Calculated properties

formula	space group	functional	result
NaLiBi	Pmmn	r2SCAN+rVV10	theoretical density 5.39 g/cc; E_hull (compound itself excluded from the hull) 7 meV atom⁻¹; cohesion energy 2.29 eV/atom; density of states at the Fermi energy 0.19 per eV per atom
Bi₁₁In₂₀OsSe₄₈	P1	r2SCAN+rVV10	theoretical density 6.31 g/cc; E_hull (compound itself excluded from the hull) 112 meV atom⁻¹; cohesion energy 3.21 eV/atom; density of states at the Fermi energy 0.00 per eV per atom
rubidium tin tribromide	Pnma	rev-vdW-DF2	theoretical density 4.30 g/cc
Ba₃GeO₄	Pmn2₁	r2SCAN+rVV10	theoretical density 5.75 g/cc; E_hull (compound itself excluded from the hull) 134 meV atom⁻¹; cohesion energy 5.29 eV/atom